{"formula": "Ta3WC4", "sg": "C2/m, #12", "case": "(001) biaxial strain, ε = -1.5%", "xc": "PET-OMAD-S (machine-learned potential)", "energy difference ΔE with respect to the unstrained lattice [meV atom⁻¹]": 8.989, "avg. in-plane stress (+ = tension) [GPa]": -9.049}
{"formula": "SbI3Cl8", "sg": "P-1", "case": "+0.5% uniaxial strain along [100]", "xc": "PBE+D3(BJ)", "softest optical mode frequency at q = 0 (negative if unstable) [cm-1]": 37.28}